LaAlO₃ (space group Imma, #74) / r²SCAN+rVV10 / hole conductivity effective mass (directional harmonic mean) 1.561 m_0
Sc2CF2 (space group P-3m1) / DFT-r2SCAN (remark: doubtful) / hole conductivity effective mass (directional harmonic mean) 1.098 m_0
Cs2NaBiBr6 (space group Fm-3m) / DFT-PBEsol / hole conductivity effective mass (directional harmonic mean) 1.841 m_0
Bi₂InGaO₆ (space group P-6m2, #187) / DFT-PBEsol / hole conductivity effective mass (directional harmonic mean) 1.326 m_0
Sc2SeTe2, sheet, +2.4% uniaxial strain in its plane, at right angles to a shortest lattice vector / GLLB-SC / hole conductivity effective mass (directional harmonic mean) 0.234 m_0
cubic KCdF3 (space group Pm-3m) / DFT-PBE (remark: doubtful) / hole conductivity effective mass (directional harmonic mean) 0.958 m_0
La₂BiAlO₆ (space group I4/m, #87) / DFT-PBEsol / hole conductivity effective mass (directional harmonic mean) 2.785 m_0
La₂NAs (space group P3m1, #156) / DFT-r2SCAN / hole conductivity effective mass (directional harmonic mean) 0.852 m_0
CaTiO₃ (space group Pm-3m, #221), at the lattice parameters of CaZrO₃ / DFT-PBE (remark: doubtful) / hole conductivity effective mass (directional harmonic mean) 1.363 m_0
Ge₂SbS₂I₃ (space group Cmcm, #63), at 1 gigapascals / DFT (LDA) (remark: doubtful) / hole conductivity effective mass (directional harmonic mean) 1.298 m_0
MoWO₆ (space group P4mm, #99), (110) plane strained biaxially by +1.2% / DFT-PBEsol (remark: doubtful: the cells may differ in a second way, such as a distortion that only some of them made, so their differences needn't come from the stated change) / hole conductivity effective mass (directional harmonic mean) 3.146 m_0 / strain-induced change in total energy 3.966 meV/atom
ReO3-type AlF₃, (001) plane strained biaxially by -3% / vdW-DF-cx (remark: doubtful) / hole conductivity effective mass (directional harmonic mean) 2.610 m_0
RbK₅Br₆ (space group C2/m, #12) / DFT-r2SCAN / hole conductivity effective mass (directional harmonic mean) 1.338 m_0
alpha-NaAlO₂ (space group R-3m, #166), +1% uniaxial deformation along [1-100] / DFT-PBE (remark: doubtful) / hole conductivity effective mass (directional harmonic mean) 2.356 m_0
Sr3AlAs3 (space group Cmce), -3% uniaxial strain along [100] / DFT-PBE / hole conductivity effective mass (directional harmonic mean) 0.449 m_0 / strain-induced change in total energy 5.838 meV/atom / uniaxial stress σ (positive in tension) -2.164 GPa
Ga₄PAs₂Sb (space group Pmm2, #25) / DFT-PBEsol (remark: doubtful: the gap is so narrow that the bands may be inverted) / hole conductivity effective mass (directional harmonic mean) 0.064 m_0